Simulation summary

crystal  space group  case  theory  remark  result
the second intermediate in the aqueous cleavage of the Ge-Ge bond of Ge(GeH3)(OH)2-GeH3 (a cluster model of germanium) by HF2⁻  -  1 further explicit water, etchant at 1 mol/L, associative path; at this point: with the bond broken and a new group on the center  B3LYP-D4/C-PCM  -  interatomic distance r(Ge-Ge) for the bond to the departing group 3.927 angstrom; Ge–F distance to the incoming group 1.786 angstrom; ∠(new ligand–central atom–leaving group) 158 deg
tungsten carbide (WC)  P-6m2  vacancy-mediated migration of Os, on W's site, paired with a vacancy of W  r2SCAN meta-GGA  this method missed its lab check  activation energy of diffusion at a fixed vacancy concentration 3.98 eV
single Cl-for-O substitution in an amorphous InGaZnO4 model obtained by cooling at 270 K ps⁻¹  -  charge +1, as a chloride ion, with Cl bonded to Zn at 2.25 Å, Zn at 2.50 Å  r2SCAN meta-GGA  a learned potential made the glass  highest harmonic wavenumber of the defect with the host atoms frozen 287 cm⁻¹; q_Bader of that Cl -0.65 e
vacancy on the Ga site near the interface of SiO2 on both polar surfaces of Al0.25Ga0.75N  -  5.8 Å into the Al0.25Ga0.75N from interface 1, the metal face, (0001), of Al0.25Ga0.75N against SiO2, at a site bonded to 4 N  HSE06 hybrid DFT  one site in one model  net spin moment, q = 0 3 μB; d(N–N), shortest across the vacancy in the 0 charge state 3.46 angstrom; largest Hirshfeld-projected spin on any one atom, an N atom, charge state 0 0.73 μB
reaction Al(hfac)Cl2* → AlCl2* + hfac* on Al/Cu-terminated θ-CuAl2(101)  -  hfac: hexafluoroacetylacetonate  harmonic transition-state theory on RPBE//rev-vdW-DF2  DFT didn't follow the whole path  log₁₀ of the surface reaction probability per collision from the gas phase at 300 °C -15.9
bare Ir(111)  -  ordered monolayer of the phosphonic acid C18H39O3P (R-PO(OH)2 → RPO3H* + ½ H2, R = octadecyl), 3.93 molecules per nm², 1 per cell  rev-vdW-DF2  this kind of calculation missed its lab check  adlayer thickness from the outermost atom of the uncoated surface to that of the adsorbates, disregarding hydrogen 18.9 angstrom
one Si atom on free-standing monolayer h-BN with a four-atom hole (one N and its three neighbours) whose 6 rim atoms are replaced by O  -  -  rev-vdW-DF2 on r2SCAN+rVV10 geometries  barely checked against measurements  adsorption energy at the most favorable site (isolated-atom reference, positive if exothermic) 0.83 eV; ΔE vs a pristine-sheet adatom (deepest site) -0.06 eV
a-In–Ga–Zn–O with cation ratio In:Ga:Zn = 2:1:3  -  O atom (bonded to 3 In and 1 Zn; 2.78 Å from the defect) at an O vacancy (charge 0; the missing O was bonded to 2 In and 2 Zn; nearest metals In at 1.3 Å, Zn at 2.1 Å, In at 2.4 Å, Zn at 3.1 Å and Zn at 3.1 Å)  LAK on r2SCAN geometries  such values missed their lab check; a learned potential made the glass  ¹⁷O C_Q 2.35 MHz
m-HfO2(010) with TiN(001) top and bottom electrodes  -  O atom (bonded to 3 Hf at 2.02 to 2.26 Å; 2.4 Å from the defect's centre; 4.5 Å into the monoclinic HfO2(010) from the electrode's outer plane) at an O vacancy (4.4 Å into the monoclinic HfO2(010) from the electrode's outer plane) in a stack  r2SCAN ΔSCF  atoms' shifts narrowly missed their lab check; one small model of the interface; the stack has a lower, rebuilt form; the shift's zero is unsure by a few tenths of an eV  O 1s core-level binding-energy shift ΔEB from the mean peak position 3 to 5.5 Å from the metal in monoclinic HfO2(010) with the defect absent -0.26 eV
amorphous In-Ga-Zn oxide (In:Ga:Zn = 1:2:1)  -  O atom (bonded to 2 Ga and 1 Zn at 1.83 to 1.92 Å), defect-free, quenched sample 5  r2SCAN meta-GGA  such values missed their lab check; a learned potential made the glass  ¹⁷O C_Q -4.20 MHz; ηQ 0.83
nitrogen substituting for oxygen together with added hydrogen near the amorphous Al2O3/amorphous InGaZn4O7 interface  -  0.3 Å into the amorphous Al2O3 from interface 1  HSE06 hybrid DFT  one site in one model  net spin moment, q = 0 0.00 μB
one H2O molecule on free-standing monolayer h-BN with a triangular 16-atom hole (ten B and six N) whose 12 rim atoms are replaced by O  -  the relaxed defect's two sides differ, and one is called the upper, at the transition state for passing through  r2SCAN+rVV10  -  height of its centre of mass above the sheet's mid-plane -0.08 Å; in-plane distance from the molecule's centre of mass to the defect centre 1.42 angstrom; acute angle between the line from the molecule's O to the mean of its H and the sheet's normal 88 degrees; atoms-in-molecules (AIM) net charge of the molecule -0.02 e; shortest contact distance d_min from H in the molecule to O in the sheet 2.05 angstrom; longest O–H bond in the molecule 0.966 angstrom
polar Pca2_1 HfO2(111) slab between the (0001) faces of two ruthenium electrodes shorted together  -  6 cation planes thick, hcp Ru strained to fit the film, abrupt single-domain model, polarization counted from cubic fluorite, with 1/2 O removed and 1/2 F added for each outermost cation at its top interface, polarized away from the top interface  PBEsol on r2SCAN+rVV10 geometries  not checked against measurements  n-type Schottky barrier shift at the top interface with respect to the stoichiometric case -0.22 eV
α-cristobalite SiO2(101) surface with 4.9 single silanol groups per nm²  -  surface O atom (bonded to Si, and to Ga of the adsorbate; 0.4 Å below the adsorbate-free surface's top heavy atom) beside the adsorbed product of the step O-GaEt2* + NH3 → O-GaEt(NH2)* + C2H6 (earlier: GaEt3 binds at O-H and loses Et as C2H6), coverage 0.61 per nm²  PBEsol ΔSCF on r2SCAN+rVV10 geometries  its lab check passed, but had no case like this; the product may have lower forms  O 1s core ionization energy (relative to the vacuum level of the surface with no adsorbate, calibrated using one experimental peak) 536.91 eV; ΔEB(O 1s) relative to the substrate line -1.04 eV
4H-SiC(000-1), with one H on each top C atom, after adsorbing 3.1 HCl per nm²  -  removal of one surface atom as SiCl3(g), 0.98 nm² cell  HSE06//r2SCAN+rVV10  not checked against measurements; a rebuilt layer, which a real surface needn't reach; an upper bound; on the hexagonally stacked one of this polytype's two terraces  ΔE_rem (minimum over sites found, any ligands supplied by the surface) 3.14 eV
adsorbate-free Mo(110)  -  band of the antisymmetric C-H stretch of CH3 bonded to N (2 modes per cell) at the reacting site before the step NMe2* + H* → HNMe2 (earlier: HNMe2 dissociates at a bond to H), 1.1 nm² cell  rev-vdW-DF2  such values missed their lab check in r2SCAN+rVV10  intensity-weighted harmonic frequency ΣI_iω_i/ΣI_i 2941 cm⁻¹
gaseous GeMeBr  -  name: bromo(methyl)germanium  binary-encounter-Bethe (BEB) theory on G0W0 levels//ωB97X-D3(BJ)  not checked against measurements  electron-impact total ionization cross section (TICS) at 70 eV 11.6 Å²; electron-impact total ionization cross section (TICS) at 100 eV 10.8 Å²; electron-impact total ionization cross section (TICS) at 200 eV 7.96 Å²; electron-impact total ionization cross section (TICS) at 500 eV 4.42 Å²; electron-impact total ionization cross section (TICS) at 1000 eV 2.62 Å²
Zn at the coincidence interface of Rh(111) with N-terminated WC-type TaN(0001)  -  one solute atom per 1.00 nm², matched at 16:13 surface cells, rotated by 13.9°, TaN strained by 1.5% and 1.5%  r2SCAN meta-GGA  not checked against measurements; an idealized interface, with no sites tried inside the TaN; the host has moments that may be an artifact; the fracture surfaces are metastable  E_seg,FS (solute, bulk Rh substitutional site to TaN fracture surface, negative if bound) 0.43 eV
elementary step AlCl3F* → AlCl2F* + Cl* at the Al/Ru-terminated (110) surface of RuAl  -  -  harmonic transition-state theory on r2SCAN+rVV10//rev-vdW-DF2  the same calculation in rev-vdW-DF2 missed its lab check on barriers; the slab's lower magnetic state isn't used  decadic logarithm of the forward rate coefficient in s⁻¹ at 200 °C 11.3; decadic logarithm of the forward rate coefficient in s⁻¹ at 300 °C 11.5; decadic logarithm of the forward rate coefficient in s⁻¹ at 400 °C 11.7; log10 of the reverse rate constant in s⁻¹ at 300 °C, per site at unit coverages 6.6
indium zinc oxide (amorphous, 1 In per 2 Zn)  -  O atom (bonded to 1 In and 3 Zn at 1.98 to 2.33 Å), defect-free, quenched sample 5  HSE06 on r2SCAN geometries  such values missed their lab check; a learned potential made the glass  ¹⁷O C_Q 3.72 MHz
2H-molybdenum diselenide  -  Cd-on-Mo substitution, with the pure elements as reservoirs  rev-vdW-DF2 with HSE06 band edges  not checked against measurements  formation energy with the Fermi level at midgap 4.43 eV; most stable charge state with the Fermi level at midgap -1 e
SiMe3(NMe2) adsorbed on Pt(111), with a quarter layer of O in fcc hollows (2×2)  -  coverage 0.94 per nm², intact  r2SCAN+rVV10  not checked against measurements  E_ads (negative for stable adsorption) -1.25 eV
amorphous In-Ga-Zn oxide (In:Ga:Zn = 1:3:6)  -  Ga atom (neighbours O at 1.80, 1.80 and 1.80 Å; H at 1.68 Å; nearest metal Ga at 3.03 Å; 1.68 Å from the defect) at an O vacancy holding one H (charge +1; as H on metal; the missing O was bonded to 2 Ga and 1 Zn; nearest metals Ga at 1.8 Å, Ga at 1.8 Å, Zn at 2.6 Å, Zn at 3.2 Å and Ga at 3.4 Å)  LAK ΔSCF on r2SCAN geometries  not checked against measurements; a learned potential made the glass; without the cell's charged background, about 0.2 eV higher per unit of positive charge  ΔBE(Ga 2p) relative to the Ga mean in the defect-free film 0.09 eV
(Ge2O)≡B in place of (Ge2O)≡Ge• near the HfO2/Ge(001) interface  -  0.3 Å into the Ge from interface 2, the lower (001) face of Ge against HfO2  TASK  one site in one model; one charge is only metastable; the same calculation in HSE06 missed its lab check  thermodynamic charge-state transition energy (0/-1) from the top of the germanium valence band 2.37 eV; thermodynamic charge-state transition energy (0/-2) from the top of the germanium valence band 1.66 eV; thermodynamic charge-state transition energy (-1/-2) from the top of the germanium valence band 0.95 eV
zirconium silicate (ZrSiO4)  I41/amd  oxygen divacancy (V_O–V_O), charge -1, spin 1/2, about C2 symmetry, nucleus: O with 1 Si at 1.62 Å and 2 Zr at 2.13 to 2.26 Å, 3.96 Å from the atom with the most spin, mean of 2 alike  r2SCAN on HSE06 geometries  this charge is never the stable one; the sign means little, as η is near 1  e²qQ/h for ¹⁷O -2.56 MHz
a-In–Ga–Zn–O with cation ratio In:Ga:Zn = 2:3:1  -  O atom (neighbours Ga at 1.92 Å (which has 4 O), Ga at 2.15 Å (5 O), In at 2.17 Å (5 O), In at 2.26 Å (6 O)), defect-free, quenched sample 7, 1 eV broadening, energy scale calibrated to ZnO's measured peak  r2SCAN with a full core hole  not checked against measurements; a learned potential made the glass  O K-edge absorption intensity at the top of peak 1 of 4 (as a cross section) 1.03 Mb; maximum cross-section σ_max of O K-edge absorption peak 2 of 4 0.76 Mb; σ_peak (O K-edge XAS, peak 3 of 4) 0.51 Mb; σ_peak (O K-edge, peak 4 of 4) 0.43 Mb
one additional Ar atom incorporated in an amorphous WSi2 matrix  -  in one cell, at the most stable site, with nearby atoms W 2.51, Si 2.82, Si 2.87 Å away, without zero-point energy  PBEsol on rescaled r2SCAN geometries  not checked against measurements; a site's energy may be too low, if the glass itself settled; a cell of the glass isn't fully settled; a most stable site has a host atom moved to another place, and a lower one may have been missed; a learned potential made the glass  solution energy of argon at the most stable site per atom, w.r.t. Ar gas 5.15 eV
polar-face SiO2/4H-SiC structure with one Si atom near the interface replaced by Al  -  5.9 Å into the 4H-SiC from interface 1, the Si face, (0001), of 4H-SiC against SiO2, at a site bonded to 4 C  HSE06 hybrid DFT  one site in one model; this method missed its lab check  C-13 A_iso for the atom with the most unpaired spin in the 0 charge state 36.6 MHz
short-circuited CoSi2/o-Hf0.5Zr0.5O2/CoSi2 heterostructure (polar Pca2_1 phase, Si-terminated electrodes, all layers (001)-oriented)  -  8 cation planes thick, ordered alloy, fluorite-type CoSi2 strained to fit the film, abrupt single-domain model, polarization counted from cubic fluorite, with 1/2 O removed for each outermost cation at its top interface, polarized away from the top interface  PBEsol on r2SCAN+rVV10 geometries  not checked against measurements; the electrode is strained by up to 5.1%  through-thickness electric field in the film (positive along P, negative against it) -0.7 MV/cm
S-site Ni in free-standing 1T-SnS2 single layer  -  -  dielectric-dependent range-separated hybrid r2SCAN  the same atoms are lower as another defect; its spin or shape changed in this method; such values missed their lab check  (+/0) defect level above the top of the valence band 2.26 eV; (+/0) defect level below the bottom of the conduction band 1.32 eV; absolute (+1/0) transition level (vacuum level = 0) -5.76 eV; (0/-) defect level above the top of the valence band 2.56 eV; (0/-) defect level below the bottom of the conduction band 1.02 eV; absolute (0/-1) transition level (vacuum level = 0) -5.46 eV
alpha-gallium nitride  -  In–B complex (In_Ga–B_Ga), charge +1, spin 1/2, about C1 symmetry, nucleus: B with 3 N at 1.51 to 1.54 Å, part of the defect, 2.78 Å from the atom with the most spin  HSE06 hybrid DFT  in a test radical the isotropic part was over 25% off the all-electron value  isotropic component of the boron-11 hyperfine interaction -0.08 MHz; axial part b of the boron-11 hyperfine tensor (where A∥ = a + 2b) 0.68 MHz
one Sr atom on a substrate-free 1T-TiS2 single layer with an isolated S vacancy in the upper atomic plane of S  -  -  HSE06+rVV10 on r2SCAN+rVV10 geometries  the same calculation in r2SCAN+rVV10 missed its lab check  binding energy at the most stable site, relative to the free atom (positive = bound) 4.40 eV; transition-state energy relative to the isolated atom, for passage through the sheet -1.37 eV; ΔE at the most stable site, relative to an adatom on the defect-free sheet 0.02 eV; saddle-point energy for permeation through the sheet, relative to an adatom on the pristine sheet 3.05 eV